{"compound": "2×1-reconstructed Si(100) with each dimer atom terminated by one H", "system": "reaction Si-H* + SiMe3Cl → Si-SiMe3* + HCl (ligand exchange on a hydrogen-ended surface), 1.18 nm² cell", "method": "transition-state theory on r2SCAN+rVV10", "remark": "not checked against measurements", "log10 of the rate of crossing the barrier in s⁻¹ (from the gas at 1 Torr, per free site, 100 °C)": -20.1, "log10 of the rate of crossing the barrier in s⁻¹ (from the gas at 1 Torr, per free site, 200 °C)": -15.6, "log10 of the rate of crossing the barrier in s⁻¹ (from the gas at 1 Torr, per free site, 300 °C)": -12.7, "log10 of the rate of crossing the barrier in s⁻¹ (from the gas at 1 Torr, per free site, 400 °C)": -10.5, "log10 of the rate constant of crossing the barrier in s⁻¹ (from the adsorbed state, 100 °C)": -12.1, "log10 of the rate constant of crossing the barrier in s⁻¹ (from the adsorbed state, 200 °C)": -7.0}
{"compound": "α-cristobalite SiO2(101) with a single-silanol density of 4.9 nm⁻²", "system": "reaction O-H* + GeMe4 → O-GeMe3* + CH4 (first ligand exchange), 1.63 nm² cell", "method": "transition-state theory on RPBE//r2SCAN+rVV10", "remark": "r2SCAN+rVV10 missed its lab check on barriers", "log10 of the rate of crossing the barrier in s⁻¹ (from the gas at 1 Torr, per free site, 100 °C)": -27.0, "log10 of the rate of crossing the barrier in s⁻¹ (from the gas at 1 Torr, per free site, 200 °C)": -21.1, "log10 of the rate of crossing the barrier in s⁻¹ (from the gas at 1 Torr, per free site, 300 °C)": -17.2, "log10 of the rate of crossing the barrier in s⁻¹ (from the gas at 1 Torr, per free site, 400 °C)": -14.4}